DFT results

Task: estimate the AM05 result for In4Sb3Se in Cmmm.
Answer: D(E) averaged from about 0.2 eV below to about 0.2 eV above E_F 0.513 states/eV per atom